First-principles data

crystal	space group	system	functional	remark	result
Al-doped wurtzite Ga0.75Sc0.25N with Al on 33.3% of cation sites	-	zero stress, single Ga20Al16Sc12N48 SQS, homogeneous polarization switching via the nonpolar h-BN-like phase	DFT (LDA)	-	spontaneous polarization P_s (half the switched charge along c) 121.5 μC/cm²
O-vacancy defect in a-In-Ga-Zn-O of metal composition In:Ga:Zn = 1:4:1 (atomic)	-	E_F at CBM, ½O2 as reference state, 174-atom structure no. 1	HSE06 (relaxed in HSE06)	a learned potential made the glass; not checked against measurements; corrected for the glass's own relaxation; a lower path may be missing	ΔE_f(min) + ΔE_m(long-range) for charge state +2 4.42 eV
COOH* on Si-terminated IrSi(011) (setting with b < a < c)	-	-	optB88-vdW//rev-vdW-DF2	the same calculation in rev-vdW-DF2 missed its lab check	formation energy referenced to gas-phase H2O, CH4 and H2 0.75 eV
CdS	P63mc	slip by 1/3[-1-123] on (11-22), between atomic planes 1.34 Å apart	LDA on r2SCAN geometries	not checked against measurements	unstable stacking fault energy γ_usf with relaxation only normal to the slip plane 1067 mJ/m²